Computed values

Re2SSe3 (P-1) / r2SCAN+D3(BJ)-ATM+SOC (remark: doubtful) / hole conductivity effective mass (directional harmonic mean): 1.402 mₑ
AuHf₄GeN₂(112̄0) surface (P6̄m2, No. 187), 8.0 Å thin film / DFT (LDA) / near-Fermi-level density of states (DOS, window half-width ≈ 0.2 eV): 0.538 states/eV per atom
Zn₄Mg (C2/m, No. 12), aluminum atom occupying a zinc lattice site (site 1 of 2), sublattice concentration 1/24 / DFT-PBEsol (remark: doubtful) / substitutional energy: -0.01 eV
CuIrBa(100) surface (C2/m, No. 12), 15.9 Å thin film / DFT-r2SCAN / near-Fermi-level density of states (DOS, window half-width ≈ 0.2 eV): 0.424 states/eV per atom
V₅B₆ (Cmmm, No. 65) / DFT-PBEsol / near-Fermi-level density of states (DOS, window half-width ≈ 0.4 eV): 0.371 states/eV per atom
MgGa3 (Pm-3m), neutral Ga interstitial, 32-atom cell, Ga-rich / DFT-r2SCAN / E_form: 0.73 eV
CrU₂N₃ (Immm, No. 71) / DFT-HSE06 (remark: doubtful) / highest spin moment of any atom: 2.477 μB
Zn₂CdTe₃ (Imm2, No. 44) / DFT-HSE06 / theoretical band-gap energy: 1.85 eV
NbHf₂ScO₈ (I4̄, No. 82), neutral oxygen vacancy defect (3-fold site), 24 atoms per supercell / DFT-PBEsol / total spin magnetic moment of the cell: 2 μB / highest spin moment of any atom: 0.786 μB
ZnCu₅O₈ (I4̄m2, No. 119), cadmium atom occupying a copper lattice site (4-fold site), sublattice concentration 1/10 / optB86b-vdW / near-Fermi-level density of states (DOS, window half-width ≈ 0.4 eV): 0.671 states/eV per atom / degree of spin polarisation around EF: 17.85 % / total spin magnetic moment of the cell: 11.75 μB / highest spin moment of any atom: 0.661 μB
Fe5Pt4Pd (P4/mmm), (101) surface, 10.6 Å film / DFT-r2SCAN / magnetic moment: 1.82 μB per atom
chalcopyrite MgGeP₂, niobium atom occupying a germanium lattice site, sublattice concentration 1/8 / DFT-r2SCAN / unit cell dimension a: 5.750 Å / unit-cell parameter c: 10.77 Å / ⟨dNN⟩ (dopant site, 4-fold coordination): 2.405 Å / relative variation of the volume per atom: 1.187 %
NaSO₂Br (P2₁/m, No. 11), neutral sulfur on the bromine site, 30 atoms per supercell / DFT-HSE06 (remark: doubtful) / theoretical maximum gap around the Fermi energy: 1.902 eV
Sb2TeSeBr2 (Pm) / r2SCAN+D3(BJ) / compression modulus: 23 GPa
ilmenite NiTiO3 (R-3), Mn substituting for Ti, 25% Mn / PBEsol+SOC (remark: not the ground state; doubtful: the moment doesn't fit the electron count, so bands are partly filled on this k-mesh) / total spin magnetic moment of the cell: 8.832 μB / highest spin moment of any atom: 2.501 μB / maximum absolute local orbital moment: 0.152 μB
ZnTi (P4/mmm, No. 123) / PBEsol+DMFT / largest screened d-shell local moment in the paramagnetic phase: 0.447 μB / maximum equal-time d-shell moment: 1.770 μB / quasiparticle mass enhancement: 1.488
CoK₂S₂ (Ibam, No. 72), strontium atom occupying a potassium lattice site, sublattice concentration 1/12 / r2SCAN+rVV10 (remark: not the ground state) / total spin magnetic moment of the cell: 17 μB / highest spin moment of any atom: 2.443 μB
Ba5Pt2In (Fmmm) / DFT-PBEsol / near-Fermi-level density of states (DOS, window half-width ≈ 0.4 eV): 0.767 states/eV per atom
GaIn₄P₄As(100) surface (Imm2, No. 44), 8.2 Å thin film / DFT-PBEsol / ionization potential: 5.08 eV
CsZnInCl6 (P312), (11-20) surface, 12.9 Å film / DFT-r2SCAN / theoretical band-gap energy: 4.02 eV
Ni₄CaSi₂ (P4₂/mnm, No. 136) / SCAN+rVV10 / near-Fermi-level density of states (DOS, window half-width ≈ 0.4 eV): 0.537 states/eV per atom
ZrS₂ (R3̄m, No. 166), 2D slab, number of layers: 3 / r2SCAN+D3(BJ) / CBM depth below vacuum: 5.39 eV
TaNb2N3 (P21/m), C substituting for N (next to 2 Nb and 4 Ta), 1 in 12 / DFT-PBEsol / substitutional energy: 1.25 eV
BaSiGe (Amm2, No. 38) / DFT-r2SCAN / near-Fermi-level density of states (DOS, window half-width ≈ 0.4 eV): 0.464 states/eV per atom / energy of mixing ΔE_mix (reference states: BaSi₂ and BaGe₂, both in space group P6/mmm): 24.13 meV atom⁻¹